We ran DFT-PBE on a (100) film of PtMo (film thickness ca. 9 Å, {0001} surface in the underlying hexagonal setting, Ti substitution at the outermost Mo positions) and found that its average distance from each atom to its closest neighbor is 2.710 Å, its thickness t measured between outermost atomic centres is 6.770 Å and its dNN between a substituted site and the rest of the film is 2.710 Å.
We ran DFT-PBEsol on the AlGa2N3(11-20) surface (P3m1) (9.5 Å thin film) and found that its ionization potential is 5.76 eV.